DFT results

We ran HSE06+D3(BJ) on Sc2I3 in C2/m, #12 and found that its calculated largest spacing between adjacent energy levels near the Fermi level is 0.881 eV and its calculated energy gap between occupied and unoccupied states is 0.881 eV.
We ran HSE on a Lu dopant on a Sc site in hexagonal delafossite ScCuO2 (doped with 5.56% lutetium) and found that its a-axis lattice constant is 3.236 Å, its c lattice constant is 11.37 Å, its ⟨d_NN⟩ (dopant site, 6-fold coordination) is 2.206 Å and its relative variation of the volume per atom is 0.801 %.
We ran PET-OMat-S (machine-learned potential) on a (101) slab of TaWSi4 in P4/mmm, #123 (12.0 Å thick layer) and found that its surface energy γ is 2.01 J/m^2.
When a (100) slab of HgTlCl in P4/nmm, #129 (4.4 Å thick layer) is calculated with HSE12, the calculated lowest direct bandgap is 3.563 eV.
When a W dopant on a Nb site in NbSi2 in P3112, #151 (substitution level 1/9) is calculated with r²SCAN, the DOS within ~0.4 eV of E_F is 0.298 states/eV per atom.
When Sn5CdTe5Se in Cm, #8 is calculated with r²SCAN, the E_form is -0.31 eV per atom.
When Cd substituting for Sn in MnCo2Sn in Fm-3m (12.5% Cd) is calculated with r²SCAN, the DOS within ~0.4 eV of E_F is 0.594 states/eV per atom, the degree of spin polarisation around E_F is -3.45 %, the M_tot per cell is 41.12 Bohr magnetons and the maximum local spin moment is 3.284 Bohr magnetons.
We ran r²SCAN on a Sb dopant on a Sn site (5-fold site) in Ba2Pd4Sn3Bi in C222, #21 (substitution level 1/9) and found that its substitutional energy is -0.38 eV.